Simulation summary

- Fe1 Sc1 Zr2 (#62): SCAN+rVV10 density of states within about 0.4 eV of the Fermi level 1.042 states/eV per atom
- Ge1 N2 Si1 V4 (#187), neutral He interstitial (He_{i}), 32-site supercell: hybrid DFT (HSE06) (remark: doubtful: the k-mesh, or the interpolation on it, may be too coarse) density of states within about 0.4 eV of the Fermi level 0.521 states/eV per atom
- Ta2 Ti1 W3 (#123), Mo substitutional on Ta (Mo_{Ta}), 1/8 substitution: DFT-PBEsol density of states within about 0.4 eV of the Fermi level 0.966 states/eV per atom
- Ni1 S6 Ta3 (#182), neutral missing Ta atom (v_{Ta}) (site 1 of 2), 40-site supercell: DFT (r2SCAN) density of states within about 0.4 eV of the Fermi level 0.324 states/eV per atom, spin polarisation near the Fermi level 5.07 %, net spin moment of the cell 6.415 μB, largest spin moment on one atom 1.187 μB
- B4 Ca2 Ni1 Rh4 (#69), Au substitutional on Rh (Au_{Rh}) (site 1 of 2), 1/12 substitution: DFT (r2SCAN) density of states within about 0.4 eV of the Fermi level 0.204 states/eV per atom
- Cr4 Sc1 W1 (#216), neutral missing Cr atom (v_{Cr}), 24-site supercell: DFT (LDA) density of states within about 0.4 eV of the Fermi level 0.883 states/eV per atom
- Nb5 Te4 (#87), N substitutional on Te (N_{Te}), 1/12 substitution: OFR2 density of states within about 0.4 eV of the Fermi level 0.584 states/eV per atom
- C1 N4 Nb1 Zr4 (#166), neutral C antisite on the N site (C_{N}) (next to 6 Zr), 30-site supercell: optPBE-vdW density of states within about 0.4 eV of the Fermi level 0.314 states/eV per atom
- B6 Cr1 Hf2 (#162): DFT (r2SCAN) density of states within about 0.4 eV of the Fermi level 0.202 states/eV per atom, spin polarisation near the Fermi level 57.18 %, largest spin moment on one atom 2.410 μB
- Sr2Au3AgGa4 (C222), In substituting for Au (5-fold site), 1 in 9: vdW-DF2 density of states within about 0.4 eV of the Fermi level 0.541 states/eV per atom
- Bi1 Zr8 (#139): DFT (LDA) density of states within about 0.4 eV of the Fermi level 1.200 states/eV per atom
- TiRh3 (Pm-3m), Bi substituting for Ti, 11.1% Bi: hybrid DFT (HSE06) density of states within about 0.4 eV of the Fermi level 0.528 states/eV per atom
- Rh4 Sc1 Zn1 Zr2 (#166): hybrid DFT (HSE06) density of states within about 0.4 eV of the Fermi level 0.418 states/eV per atom
- Ga5 In1 Sr5 (#187): DFT-PBEsol density of states within about 0.4 eV of the Fermi level 0.559 states/eV per atom
- A15 Ti3Au, Ag substitutional on Ti (Ag_{Ti}), 1/24 substitution: DFT (r2SCAN) density of states within about 0.4 eV of the Fermi level 0.998 states/eV per atom
- Cu2 O3 Sr1 (#65): r2SCAN+D3(BJ) density of states within about 0.4 eV of the Fermi level 0.304 states/eV per atom
- Co1 Fe1 Pt2 (#139), neutral missing Fe atom (v_{Fe}), 32-site supercell: DFT (r2SCAN) density of states within about 0.4 eV of the Fermi level 0.562 states/eV per atom, spin polarisation near the Fermi level -44.34 %, net spin moment of the cell 44.7 μB, largest spin moment on one atom 3.397 μB
- Cu5 Pt2 Zn1 (#55), Mn substitutional on Cu (Mn_{Cu}) (site 3 of 3), 1/20 substitution: hybrid DFT (HSE06) density of states within about 0.4 eV of the Fermi level 0.172 states/eV per atom, spin polarisation near the Fermi level -5.53 %, net spin moment of the cell 4.706 μB, largest spin moment on one atom 4.299 μB
- Sr2Zn7In (P-4m2), neutral Sr vacancy, 30-atom cell: BEEF-vdW density of states within about 0.4 eV of the Fermi level 0.490 states/eV per atom
- Fe1 Pd3 (#194), Ru substitutional on Fe (Ru_{Fe}), 1/6 substitution: hybrid DFT (HSE06) density of states within about 0.4 eV of the Fermi level 0.321 states/eV per atom, spin polarisation near the Fermi level -35.46 %, net spin moment of the cell 25.21 μB, largest spin moment on one atom 3.838 μB
- Pt9Sn2Bi (P4/mmm), neutral C interstitial, 24-atom cell: DFT-PBEsol density of states within about 0.4 eV of the Fermi level 0.515 states/eV per atom
- HfZrAu2Ge4 (P4mm), neutral Hf vacancy, 32-atom cell: vdW-DF2 density of states within about 0.4 eV of the Fermi level 0.458 states/eV per atom
- Ag4 Al1 Cd1 In2 La2 (#99): WC density of states within about 0.4 eV of the Fermi level 0.692 states/eV per atom
- Au1 Ga6 Y1 (#123), neutral Y antisite on the Ga site (Y_{Ga}) (next to 5 Ga), 32-site supercell: DFT-PBEsol density of states within about 0.4 eV of the Fermi level 0.329 states/eV per atom